Calculated properties

compound	space group	theory	result
SnP₂Se₃S₃	R3, no. 146	r2SCAN+rVV10 and r2SCAN	stiffness coefficient c15 2.5 GPa
V₅TlS₈	Cm, no. 8	r2SCAN and PBEsol+U	stiffness coefficient c46 12.0 GPa